We ran HSE06-D3(BJ)//r2SCAN+rVV10 on the reaction Si-H* + AlMe2Cl → Si-AlMeCl* + CH4 (ligand exchange on a hydrogen-ended surface) on Si(100)-(2×1), with one H on each dimer atom (1.18 nm² cell) (remark: its k-points omit Γ, so the gap may be too wide) and found that its E_LUMO of the reacted slab vs. vacuum (any gas-phase product removed) is -3.33 eV.
When an inhibitor layer of (dimethylamino)dimethyl(3,3,3-trifluoropropyl)silane (bound by SiMe2(C2H4CF3)(NMe2) + H* → SiC5H10F3* + C2H7N) on model SiOCH: methylated a-SiO₂, 2.8 Si-CH₃ nm⁻², 1.4 OH nm⁻² (cell footprint 1.45 nm²) is calculated with rev-vdW-DF2//r2SCAN+rVV10 (remark: r2SCAN+rVV10 missed its lab check on layers' densities and losses; another form might fill its gaps; one patch of a glass that a learned potential made; the slab may have a lower form), the full-layer coverage, until sites run out or further molecules gain over 0.5 eV less than the first is 0.7 molecules per nm².
We ran LAK on r2SCAN geometries on a Zn atom (bonded to 4 O; 2.97 Å from the defect) at an O vacancy holding one H (charge +1; as H on metal; the missing O was bonded to 1 In, 1 Ga and 2 Zn; nearest metals Ga at 1.8 Å, Zn at 2.0 Å, In at 2.1 Å, Zn at 2.7 Å and Zn at 3.0 Å) in amorphous InGaZnO_x (In/Ga/Zn molar ratio 5/1/6) (remark: such values missed their lab check; a learned potential made the glass) and found that its ⁶⁷Zn quadrupole coupling C_Q (eQV_zz/h) is 22.5 MHz.
We ran rev-vdW-DF2//r2SCAN+rVV10 on the reaction O-H* + Mo(NtBu)2(NMe2)2 → O-Mo(NtBu)2(NMe2)* + HNMe2 (Mo(NtBu)2(NMe2)2 = bis(tert-butylimido)bis(dimethylamido)molybdenum) at a full inhibitor layer of (dimethylamino)trimethylsilane (bound by SiMe3(NMe2) + H* → SiC3H9* + C2H7N; 2.7 per nm²) on a-Al₂O₃ (7.2 OH/nm²) (cell footprint 1.11 nm²) (remark: not checked against measurements; one patch of a glass that a learned potential made; the slab has a lower form) and found that its TS energy relative to separated reactants is 2.19 eV, its TS energy on the inhibited surface relative to that on the uninhibited surface, each at its best site is 3.08 eV, its reaction energy from the separated reactants to the adsorbed products is 1.66 eV and its ΔEr for non-interacting reactants going to non-interacting products is 1.00 eV.
When the gas-phase reaction Ga(NEtMe)3 + HF → GaF(NEtMe)2 + HNEtMe is calculated with transition-state theory on ωB97M(2)//PBE0-D3(BJ) (remark: not checked against measurements; the reactants first form a complex; the barrier from the reactants' complex may be much higher; at the collision or kT/h limit), the decadic logarithm of the rate per molecule (s⁻¹) at T = 200 °C with 100 Pa of the co-reactant is 6.9.
We ran r2SCAN with semicore states on an O atom (bonded to 1 In, 1 Ga and 1 Zn at 1.84 to 2.15 Å) in amorphous InGaZnO_x (In/Ga/Zn molar ratio 4/1/1) (defect-free, melt-quenched sample 4) (remark: such values missed their lab check; a learned potential made the glass) and found that its ¹⁷O quadrupole coupling constant (C_Q) is 6.26 MHz.
When an O atom (of a hydroxyl; neighbours Zn at 2.00 Å (which has 4 O), In at 2.18 Å (6 O); H at 0.976 Å; 0.98 Å from the defect) at interstitial H (charge +1; as a hydroxyl; nearest metals Zn at 2.4 Å, Zn at 2.4 Å, In at 2.7 Å, In at 3.4 Å and Ga at 3.5 Å) in amorphous InGaZnO_x (In/Ga/Zn molar ratio 2/2/1) is calculated with LAK on r2SCAN geometries (remark: such values missed their lab check; a learned potential made the glass), the ¹⁷O quadrupole coupling constant (C_Q) is 6.45 MHz and the asymmetry ηQ of the quadrupole coupling tensor is 0.87.
When a Zn atom (bonded to 4 O; 3.82 Å from the defect) at an O vacancy (charge 0; the missing O was bonded to 1 In, 1 Ga and 2 Zn; nearest metals Ga at 1.5 Å, Zn at 1.7 Å, In at 2.3 Å, Zn at 2.6 Å and Zn at 3.3 Å) in amorphous InGaZnO₄ (a-InGaZnO₄) is calculated with r²SCAN (remark: not checked against measurements; a learned potential made the glass; with the core hole its sign may differ), the Zn 1s XPS binding energy shift (initial-state approximation) referenced to the mean of all Zn sites in the defect-free film is 0.46 eV and the defect-induced initial-state shift in the Zn 1s binding energy of the same atom is -0.01 eV.
When AlB2-type ScB₂ (single-crystalline, (101̄1) top surface, I ∥ [1̄21̄0], specularity parameter p = 0 at all surfaces) is calculated with r2SCAN + a Boltzmann size-effect model (remark: not checked against measurements; its bulk resistivity comes from a calculation that missed its lab check), the 295 K resistivity of a square nanowire, 5 nm × 5 nm cross-section is 27.1 μΩ cm, the 295 K resistivity of a square nanowire, 10 nm × 10 nm cross-section is 17.5 μΩ cm and the 295 K resistivity of a square nanowire, 20 nm × 20 nm cross-section is 12.7 μΩ cm.
We ran transition-state theory on r2SCAN-D4//PBE0-D3(BJ) with Lindemann falloff on the gas-phase reaction Al(EtCp)Cl2 → AlHCl2 + cyclo[C(CHCH3)CHCHCHCH] (remark: the same calculation in ωB97M-V missed its lab check on main-group rates; the saddle lies below the separated products; a bond opens before this saddle, over an unknown barrier) and found that its lg(k_upper / s⁻¹) at 300 °C, 100 Pa of N₂ is -2.5.
We ran PBEsol on rescaled r2SCAN cells on Ta₄N (amorphous) (without spin polarization) (remark: not checked against measurements; a learned potential made the glass) and found that its mass per unit volume is 15.77 g cm⁻³.
We ran r2SCAN with HSE06 band edges on Ge on the Li site (Ge_Li) in rhombohedral LiNbO₃ [#161] (remark: a further charge may be stable) and found that its most positive stable charge state is 3 e and its minimum stable charge state is 1 e.
We ran HSE on interstitial hydrogen in amorphous indium gallium zinc oxide (In:Ga:Zn = 3:2:1) (site mean) (remark: a learned potential made the glass; not checked against measurements; only 14 of 32 sites gave a value; in r2SCAN it would probably ionise first at some sites; a larger cell would probably lower r2SCAN's barrier at some sites) and found that its easiest single-hop barrier for conversion of metal-bound hydrogen to hydroxyl, charge state -1 is 0.93 eV.
When gaseous Ru(C4H6)(CO)3 (name: (butadiene)tricarbonylruthenium) is calculated with B2GP-PLYP-D3(BJ)//ωB97X-D3(BJ) (remark: not checked against measurements), the vertical ionisation energy (VIE) is 8.57 eV, the first adiabatic ionization energy is 7.88 eV, the adiabatic EA with rearrangement of the anion is 0.55 eV and the vertical photodetachment energy of the anion in its rearranged form is 2.49 eV.
We ran a collision-limit estimate on PBE0-D3(BJ) with Lindemann falloff on the gas-phase reaction Ru2Cl4(CO)6 → Ru2Cl4(CO)5 + CO (remark: not checked against measurements) and found that its lg(k_upper / s⁻¹) at 300 °C, 100 Pa of N₂ is 6.8.
When the reaction [SnCl₂(OH)₄]²⁻ + Cl⁻ + H⁺ ⇌ [SnCl₃(OH)₃]²⁻ + H₂O in aqueous solution is calculated with ωB97M-V/SMD//B3LYP-D4 with no outer waters and a literature proton hydration energy (remark: not checked against measurements, and ωB97M-V/SMD's mean absolute error on binding constants is 8.1 log units), the log K at 25 °C is 10.1 and the standard-state reaction Gibbs free energy (25 °C) is -57.6 kJ mol⁻¹.
We ran transition-state theory on optB88-vdW//r2SCAN+rVV10 on the reaction Ru(CO)3(tmm·H)* + H2 → RuH(CO)3(tmm·H)* + H* (with that H on an atom that held the fragment, and then RuC7H8O3 leaves to the gas) on a-TiO₂ with chemisorbed Ru(CO)₃(tmm·H) (OH: 4.1 nm⁻², bound through O, formed from Ru(tmm)(CO)₃ + O-H*) (in-plane cell area 1.46 nm², pressure of the gas 10 Pa) (remark: not checked against measurements; one patch of a glass that a learned potential made) and found that its Arrhenius desorption energy E_des of the gaseous product, T = 250 °C is 0.94 eV and its lg(k_des/s⁻¹) for gaseous product desorption, T = 250 °C is 9.5.
We ran r2SCAN+rVV10 on the band of the antisymmetric Hf-O stretch of OH bonded to two Hf (one mode per cell) on amorphous HfO₂ with a surface OH density of 6.7 nm⁻² (cell covering 1.2 square nanometres) (remark: not checked against measurements; one small patch, and a learned potential made the glass; less sure, as it couples to atoms that were held) and found that its IR intensity per cell with the field normal to the surface is 8.1 km/mol.
When a W interstitial (Wᵢ) in zinc-blende BP is calculated with r2SCAN with HSE06 band edges (remark: a lower state may be missing; unreliable, as a larger cell changes the relaxation energy greatly), the mean phonon energy of the q → q − 1 electron-capture transition with q = +1 is 29 meV.
We ran ωB97X-D3(BJ) on gaseous In(NEtMe)3⁻ (doublet, anion of: tris(ethylmethylamido)indium) and found that its distance from the In centre to the nearest ligand N atom is 2.126 Å, its longest center-to-ligand In–N distance is 2.143 Å, its smallest angle subtended at indium by two bonded nitrogen atoms is 104 deg and its widest angle at indium between two In–N bonds is 108 deg.
When aqueous Si–O hydrolysis (cluster: Si(OH)₃-OSi(OH)₃, model for: SiO₂, reagent: H2O, assisting species: HF) (associative pathway, 3 additional explicit waters, etchant concentration 1 mol/L) is calculated with LC-ωPBE-D3(BJ)/SMD//B3LYP-D4 (remark: this method missed its lab check), the Gibbs free energy barrier at 25 °C (largest rise from the reactants or any preceding minimum) is 87.2 kJ mol⁻¹ and the per-bond log10 TST rate (rate in s⁻¹) for 1 M etchant at T = 25 °C is -2.5.
We ran RPBE//rev-vdW-DF2 on the reaction [CH3][N]1[Si]2[N]([CH3])[C]12[CH3]* → cyclo[C(CH3)(NCH3)N(CH3)Si]* on Ir(111) (remark: not checked against measurements) and found that its ΔE_rxn (species adsorbed separately) is 1.34 eV.
When the gas-phase dissociative electron attachment e⁻ + HOBr → BrO + H⁻ is calculated with PBE0-D3(BJ)//ωB97X-D3(BJ) (remark: not checked against measurements), the thermochemical threshold at 0 K is 3.35 eV.
When the reaction CF3COOH → C2OF3* + O* + H* (in which further bonds part too) on bare Mo(110) (1.12 nm² cell, gas at 10 Pa) is calculated with transition-state theory on rev-vdW-DF2//r2SCAN+rVV10 (remark: this method missed its lab check on sticking probabilities; other bonds change too), the log10 of the reverse rate constant in s⁻¹ at 250 °C is -17.4.
When an N dangling bond (backed by two Al and one Ga) near the interface of SiO2 on the polar faces of Al0.25Ga0.75N (0.8 Å into the Al0.25Ga0.75N from interface 2, the N face, (000-1), of Al0.25Ga0.75N against SiO2, total charge +1, reaction: N-H + H on an anion → bare N + H2) is calculated with HSE (remark: one path at one site in one model; not checked against measurements), the energy of the reaction's starting state measured from an isolated uncharged dangling bond, H₂ in vacuum and a hole at the Al₀.₂₅Ga₀.₇₅N valence-band top is -5.07 eV.
When the reaction Mo((CH3)3CN)* → Mo* + (CH3)3CN* on Mo/Si-terminated tetragonal MoSi2(110) is calculated with harmonic transition-state theory on optB88-vdW//rev-vdW-DF2 (remark: the same calculation in rev-vdW-DF2 missed its lab check on barriers; the saddle is mainly another motion than the bond's breaking), the log₁₀ of the forward rate constant kf (s⁻¹) at 200 °C is 8.6, the log₁₀ of the forward rate constant kf (s⁻¹) at 300 °C is 9.1, the log₁₀ of the forward rate constant kf (s⁻¹) at 400 °C is 9.5 and the log10 of the reverse reaction rate per site in s⁻¹ at unit coverages and 300 °C is 7.6.
When an O atom (neighbours Ga at 1.84 Å (which has 4 O), Ga at 1.92 Å (4 O), In at 2.09 Å (5 O); 2.4 Å from the defect) at an O vacancy (charge +2; the missing O was bonded to 2 In and 1 Ga; nearest metals In at 2.2 Å, In at 2.2 Å, Ga at 2.3 Å, Ga at 3.5 Å and Ga at 3.5 Å) in indium gallium oxide (amorphous, 1 In per 1 Ga) is calculated with HSE06 ΔSCF on r2SCAN geometries (remark: not checked against measurements; a learned potential made the glass; without the cell's charged background, about 0.2 eV higher per unit of positive charge), the O 1s XPS binding energy shift vs. the mean over O atoms in the defect-free film is 1.11 eV.
We ran HSE06+D3(BJ) on an O vacancy near the interface between amorphous HfO₂ and monolayer WSe₂, HfO₂ on top (a-HfO₂, distance to interface 2: 3.5 Å, site coordination: 4 Hf, EF = E_VBM(ML WSe₂), reference: O₂ molecule) (remark: one site in one model; not checked against measurements) and found that its defect formation energy in charge state 0 is 6.11 eV.
We ran r2SCAN on r2SCAN+rVV10 geometries on the reaction Si-N + HF → Si-F + H-N of one molecule with one Si-N bond in amorphous SiBCN with 8% H (modelled as Si28B24N54C8H10) (at one 1.86 Å bond picked for a low transition state, with the attacked Si bonded to 3 N and 1 C, and the leaving N to 3 Si at angles of 107° and 119° to the bond) (remark: the same calculation in r2SCAN+rVV10 missed its lab check on reaction energies; the glass is a bond-switching model; this glass's gap and easiest reactions may be those of defects; the attacked bond doesn't fully break) and found that its energy of the product minus that of the free molecule plus the empty glass is -2.07 eV.
We ran ωB97M-V//r2SCAN+rVV10 on bis(ethylcyclopentadienyl)ruthenium adsorbed on a full inhibitor layer of butanoic acid (bound by nPrCOOH + NH2* → C4H7O2* + NH3; 4.3 per nm²) on amorphous Si3N4 with 4.3 NH2 and 4.3 NH per nm² (1.16 nm² cell) (remark: not checked against measurements; one patch of a glass that a learned potential made; the slab has a lower form) and found that its energy change on adsorption of the intact molecule (negative if bound) is -0.98 eV.
When an H atom (of a hydroxyl; nearest O at 0.970 and 2.37 Å; its O has Ga at 1.92 Å (which has 3 O), In at 2.32 Å (6 O), In at 2.34 Å (6 O)) at an O vacancy holding two H (charge +2; as one H on metal and a hydroxyl; the missing O was bonded to 2 In and 2 Ga; nearest metals Ga at 2.0 Å, In at 2.2 Å, Ga at 2.2 Å, In at 2.7 Å and Ga at 3.4 Å) in indium gallium oxide (amorphous, 3 In per 1 Ga) is calculated with LAK on r2SCAN geometries (remark: such values missed their lab check, which had only other elements; a learned potential made the glass), the ²H quadrupolar coupling constant (C_Q) is 0.289 MHz and the asymmetry ηQ of the quadrupole coupling tensor is 0.04.
We ran ωB97X-D3(BJ) on gaseous ZnCl2(C2H4)⁺ (doublet, in loosely held pieces, cation of: dichloro(ethylene)zinc) (remark: DFT may falsely share the charge between the ion's pieces) and found that its minimum internuclear distance r_min(Zn–Cl) is 2.054 Å and its minimum internuclear distance r_min(Zn–C) is 3.779 Å.